Simulation summary

At the RPBE level, Co_4 on TiN(111):NH, with NH in all sites of the next N layer (most stable structure located, not reacted with the substrate) (remark: the same calculation in r2SCAN+rVV10 missed its lab check; an idealized termination) shows a binding energy per atom relative to isolated adatoms (positive = bound) of 0.44 eV, an E_(N−1) + E1 − EN (adsorbed clusters and isolated adatom) of -0.27 eV, a formation energy per atom relative to the bulk metal of 1.52 eV and a binding energy per atom relative to free atoms (positive = bound) of 2.83 eV.
According to r2SCAN+rVV10, a 2-atom Fe cluster on Si(111), with one H on each top Si atom (lowest form found, including any reaction with the surface) (remark: this method missed its lab check; it reacts with the surface, and a lower structure may well be missing) has a binding energy per atom relative to isolated adatoms (positive = bound) of 0.10 eV, a formation energy per atom relative to the bulk metal of 2.19 eV and a binding energy per atom relative to free atoms (positive = bound) of 2.69 eV.
According to rev-vdW-DF2, a cluster of 5 cobalt atoms on the (101) face of α-cristobalite SiO2 bearing 4.9 silicon-bound CH3 groups per square nanometer (most stable structure located, not reacted with the substrate) (remark: the same calculation in r2SCAN+rVV10 missed its lab check; may include a change of the surface itself; a lower flat form between the capping groups may have been missed; rests on an intact structure that is metastable against reacting with the surface; a cluster changed between flat and heaped in this method; the flat form isn't level) has a binding energy per atom relative to isolated adatoms (positive = bound) of 2.25 eV, an E_(N−1) + E1 − EN (adsorbed clusters and isolated adatom) of 3.08 eV, a formation energy per atom relative to the bulk metal of 2.58 eV, a binding energy per atom relative to free atoms (positive = bound) of 2.59 eV and a ΔE of fission into supported clusters of size 3 and 2 of 3.58 eV.